Computed values

Q: What does r2SCAN give for NaH2OCl (Cmcm) (at 1.5 GPa)?
A: The calculated Eg^dir is 6.115 eV.